Computed values

Calculations on ZrWN2 (P-6) (-3% biaxial strain in the (0001) plane, other dimensions held) with SCAN yield an electronic density of states near the Fermi level (within about 0.4 eV) of 0.142 states/eV per atom. With r2SCAN+rVV10, we obtain for TaAsBr (#164) an electronic density of states near the Fermi level (within about 0.4 eV) of 0.436 states/eV per atom. Calculations on VNbMo2O10 (#99) (sheared by +3.6% between the [001] and [100] axes) with r2SCAN yield an electronic density of states near the Fermi level (within about 0.4 eV) of 0.202 states/eV per atom, a spin polarisation near the Fermi level of -27.82 % and a maximum local spin moment of 0.799 μB. Calculations on Sr2FeO3Cl (#129) (moments aligned ferromagnetically) with PBE (remark: doubtful) yield an electronic density of states near the Fermi level (within about 0.4 eV) of 0.218 states/eV per atom and a spin polarisation near the Fermi level of -58.79 %. With TPSS, we obtain for BaMo6S8 (R-3) (-1.5% biaxial strain in the (0001) plane) an electronic density of states near the Fermi level (within about 0.4 eV) of 0.487 states/eV per atom. Calculations on AuAlS2 (#123) ((010) plane strained biaxially by +0.5%) with rev-vdW-DF2 yield an electronic density of states near the Fermi level (within about 0.4 eV) of 0.327 states/eV per atom, a strain energy Es of 0.323 meV atom⁻¹ and an avg. in-plane stress (+ = tension) of 0.743 GPa. With RPBE, we obtain for Ni6Al7In2 (R3) (-2.4% uniaxial strain along [1-100]) an electronic density of states near the Fermi level (within about 0.4 eV) of 0.296 states/eV per atom. Calculations on silver indium sulfide (#31) with TPSS yield an electronic density of states near the Fermi level (within about 0.4 eV) of 0.067 states/eV per atom. With PBEsol, we obtain for ReNiP (#62) an electronic density of states near the Fermi level (within about 0.4 eV) of 0.590 states/eV per atom. Calculations on Pt4GeSi3 (#36) ((001) plane strained biaxially by -1%) with r2SCAN yield an electronic density of states near the Fermi level (within about 0.4 eV) of 0.238 states/eV per atom, a strain energy Es of 2.785 meV atom⁻¹ and an avg. in-plane stress (+ = tension) of -2.812 GPa. Calculations on Ni7Al2Ga2 (#187) (at the lattice parameters of Ni7Al2Si2) with vdW-DF yield an electronic density of states near the Fermi level (within about 0.4 eV) of 0.574 states/eV per atom. Calculations on ZrWB4 (P-6m2) with PBE yield an electronic density of states near the Fermi level (within about 0.4 eV) of 0.192 states/eV per atom. Calculations on Co4Hf4Si7 (#139) ((001) plane strained biaxially by +1%) with PBE yield an electronic density of states near the Fermi level (within about 0.4 eV) of 0.467 states/eV per atom, a strain energy Es of 3.534 meV atom⁻¹ and an avg. in-plane stress (+ = tension) of 4.149 GPa. With PBEsol, we obtain for Hf3Al3C5 (P63/mmc) (-1% biaxial strain in the (0001) plane) an electronic density of states near the Fermi level (within about 0.4 eV) of 0.081 states/eV per atom, a strain energy Es of 3.869 meV atom⁻¹ and an avg. in-plane stress (+ = tension) of -5.402 GPa. Calculations on LiNbOH3 (#2) with PBEsol yield an electronic density of states near the Fermi level (within about 0.4 eV) of 0.169 states/eV per atom. With PBEsol, we obtain for HfTi6N7 (#139) ((001) plane strained biaxially by -1%) an electronic density of states near the Fermi level (within about 0.4 eV) of 0.394 states/eV per atom, a strain energy Es of 4.352 meV atom⁻¹ and an avg. in-plane stress (+ = tension) of -7.547 GPa.